Simulation summary

Q: What does r2SCAN meta-GGA give for the (1 0 0) face of TaNb6Mo2 in C2/m (9.7 Å film)?
A: The work function is 3.77 eV.

Q: What does r2SCAN meta-GGA give for the (100) surface of SrAg5Se4 in Immm (4.2 Å film)?
A: The work function is 4.96 eV.

Task: estimate the HSE06 hybrid DFT result for Bi_Sn (site 3 of 3) in Sn5Se7 in C2/m (10% Bi).
Answer: density of states within about 0.4 eV of the Fermi energy 0.178 states/eV per atom

Q: What does AM05 give for Pb_Sb in Sr4SbTe3 in Pm-3m (1 in 4)?
A: The density of states within about 0.4 eV of the Fermi energy is 0.467 states/eV per atom.

Task: estimate the PET-OMat-S (machine-learned potential) result for the (0001) surface of Sr2Ca2Zn3 in R-3m (8.8 Å film).
Answer: γ_surf 0.14 J m⁻²

Q: What does PET-OMat-S (machine-learned potential) give for IrFe6Ru2 in Immm?
A: The heat of formation is 0.10 eV/atom.

Task: estimate the r2SCAN meta-GGA result for Cu_Ge in magnesium germanium arsenide in I-42d (1 in 10).
Answer: ΔE_sub 2.21 eV

Task: estimate the HSE06 hybrid DFT result for Cd_Mg (site 1 of 5) in Mg15Y in P-6m2 (1 in 45).
Answer: ΔE_sub -0.24 eV

Task: estimate the DFT (PBEsol) result for a (100)-oriented film of cobalt distannide (about 13 Å thick, with Ge for the outermost Sn).
Answer: work function 4.59 eV

Task: estimate the HSE06 hybrid DFT result for Ga_Co (next to 4 Al, 4 Co and 4 Ta) in Ta2Co3Al3 in P-4m2 (1 in 12) (remark: doubtful).
Answer: ΔE_sub -0.39 eV

Q: What does optPBE-vdW give for a neutral Mg vacancy in Mg2Ir2Si in P4/mbm (40-atom cell)?
A: The density of states within about 0.4 eV of the Fermi energy is 0.370 states/eV per atom.

Q: What does r²SCAN+D3(BJ)-ATM+SOC give for the (1 1 0) face of HfNbTi3C5 in I4mm (6.6 Å film)?
A: The work function is 3.91 eV.